Calculated properties

Compound & Space group & Theory & Average nearest-neighbor distance at the 12-coordinate Nb site [Å] \\
\hline
Co3 Mo1 Nb1 Ru3 & #6 & GGA-PBE & 2.668 \\